NbMoN2 (space group P3m1, #156) by PBE -> min. optical phonon freq. at Γ (imag. as negative) 129.0 cm⁻¹
In2Al3P3As2 (space group R3m, #160) by PET-MAD-S 1.6 (machine-learned potential) -> min. optical phonon freq. at Γ (imag. as negative) 42.66 cm⁻¹
RuNiGaAl (space group P4mm, #99) by PET-OMat-S (machine-learned potential) -> min. optical phonon freq. at Γ (imag. as negative) 140.3 cm⁻¹
YSc2N3 (space group P-3m1, #164) by PET-OMat-S (machine-learned potential) -> min. optical phonon freq. at Γ (imag. as negative) 143.6 cm⁻¹
RuCoSi2 (space group P4/mmm, #123) by PBE -> min. optical phonon freq. at Γ (imag. as negative) 123.1 cm⁻¹
HfZr2N3 (space group P-3m1, #164) by PET-OMat-S (machine-learned potential) -> min. optical phonon freq. at Γ (imag. as negative) 111.5 cm⁻¹
ordered AlP0.5As0.5 (space group R3m, #160) by SevenNet-l3i5 (machine-learned potential) -> min. optical phonon freq. at Γ (imag. as negative) 90.14 cm⁻¹
Ti4N4Cl3Br (space group Fmm2, #42) by PBE+D3(BJ) -> min. optical phonon freq. at Γ (imag. as negative) 69.57 cm⁻¹
BiSb3SeTe5 (space group Cm, #8) by PBE -> min. optical phonon freq. at Γ (imag. as negative) 32.10 cm⁻¹
Sc2In2AlN5 (space group Imm2, #44) by PBE -> min. optical phonon freq. at Γ (imag. as negative) -178.8 cm⁻¹
ordered Ga0.4Al0.6As (space group Cm, #8) by PBEsol (remark: doubtful: it relaxed to a cell whose proportions differ from the given one's by over 8%) -> min. optical phonon freq. at Γ (imag. as negative) 42.29 cm⁻¹
iron palladium (space group R-3m, #166) by PBEsol -> min. optical phonon freq. at Γ (imag. as negative) 120.7 cm⁻¹
SnZnTe2 (space group R3m, #160) by PBE+D3(BJ) -> min. optical phonon freq. at Γ (imag. as negative) 30.50 cm⁻¹
Fe3Co2Pd (space group Cmmm, #65) by MACE-MPA-0 (machine-learned potential) (remark: doubtful: it relaxed to a cell whose proportions differ from the given one's by over 8%) -> min. optical phonon freq. at Γ (imag. as negative) 78.20 cm⁻¹
AgCuSn (space group I4/mmm, #139) by r2SCAN -> min. optical phonon freq. at Γ (imag. as negative) 65.17 cm⁻¹
rubidium aluminate (space group Pna21, #33) by PBE -> min. optical phonon freq. at Γ (imag. as negative) 35.85 cm⁻¹, mean high-frequency relative permittivity 2.824